Simulation summary

[r²SCAN] Mg2CoNi3 (space group P63/mmc), (10-12) surface: E_vac − EF = 3.93 eV